Within RPBE on rescaled r2SCAN geometries, C trapped at a vacancy of P in hexagonal MoP (P-6m2) (6-fold Mo-coordinated C, relative to the defect-free host, chemical potentials of diamond and pure P) (remark: not checked against measurements) is found to have a solution energy (without zero-point energy) of 2.13 eV. F on C's site next to Ti on Si's site in 4H-SiC (P63mc) (4H polytype, charge +3, on the C site with 4 Si at 1.88 to 1.90 Å and the Si site with 4 C at 1.88 to 1.89 Å) was studied in r²SCAN (remark: such values missed their lab check), where its initial-state C 1s binding-energy shift from the perfect crystal (one atom 3.7 Å from the defect's centre) equals 1.48 eV, its initial-state C 1s binding-energy shift from the perfect crystal (one atom 3.8 Å from the defect's centre, the lower in value of 2 sorts there) equals 1.31 eV and its initial-state C 1s binding-energy shift from the perfect crystal (one atom 3.8 Å from the defect's centre, the higher in value of 2 sorts there) equals 1.46 eV. Within transition-state theory on HSE06-D3(BJ)//r2SCAN+rVV10, the etch step (*Ge)3GeH + NF2(g) → (*Ge)3Ge• + NHF2(g) (NF2• taking H) on Ge(111), with one H on each top Ge atom (1.25 nm² cell) (remark: this method missed its lab check on barriers; semilocal DFT tends to lower or remove radicals' barriers) is found to have a log10 of the rate of crossing the barrier in s⁻¹ (from the gas at 1 Torr, per free site, 25 °C) of -1.9, a log10 of the rate of crossing the barrier in s⁻¹ (from the gas at 1 Torr, per free site, 250 °C) of 0.1 and a log10 of the rate of crossing the barrier in s⁻¹ (from the gas at 1 Torr, per free site, 600 °C) of 1.3. The reaction SiH2(NEt2)2 → SiH2(NEt2)* + NEt2* (dissociative adsorption) on bare siloxane-terminated α-quartz SiO₂(0001) (lateral cell size 1.44 nm²) was studied in rev-vdW-DF2//r2SCAN+rVV10 (remark: r2SCAN+rVV10 missed its lab check on barriers; another bond may react more easily; may be largely strain; the saddle may be that of another motion), where its reverse barrier equals -0.01 eV. An ordered monolayer of the phosphonic acid C7H9O3P (R-PO(OH)2 → RPO3H* + ½ H2, R = benzyl) on adsorbate-free Pt(111) surface (coverage 4.28 molecules nm⁻², 2 per surface cell) was studied in rev-vdW-DF2 (remark: this kind of calculation missed its lab check), where its monolayer thickness (from the uncoated surface's top atom to the molecules', not counting H) equals 7.6 Å. Within r²SCAN, a Si dangling bond (backed by three Si) with added SH near the interface of HfO2 on Si(001) (0.7 Å into the Si from interface 2, the lower (001) face of Si against HfO2) (remark: one site in one model; the site was built around H, so may be tight; a lower structure may be missing; the passivant also bonds to other atoms; a nearby site is lower; a lower state of another sort isn't counted; its depth differs with its charge; not checked against measurements) is found to have a passivation reaction energy (negative if exothermic) exchanging atoms with orthorhombic S8 and H2 molecules (Fermi level at mid-gap of Si) of -1.80 eV and a passivation reaction energy (negative if exothermic) from H2S, releasing 1/2 H2 (Fermi level at mid-gap of Si) of -1.52 eV. A cerium-on-zirconium substitution (Ce_Zr) in HfZrO₄ (P-1) (chemically ordered alloy, elemental reservoirs (Δμi = 0 for all species)) was studied in r2SCAN with HSE06 band edges (remark: not checked against measurements), where its formation energy with Fermi level in mid gap equals 0.95 eV and its most stable charge with Fermi level in mid gap equals 0.00 e. Within HISS + transition-state theory with a kT/h prefactor, the nitrogen dangling bond with two N–Si back bonds near the interface between SiO₂ and Si₃N₄ (2.8 Å into the amorphous Si3N4 from interface 2, total charge 0, reaction: N-H → bare N + H on a nearby anion) (remark: one path at one site in one model; not checked against measurements) is found to have a log10 of the zero-point-corrected forward rate per second (at 125 °C) of -8.1 and a log10 of the zero-point-corrected forward rate per second (at 400 °C) of 0.7.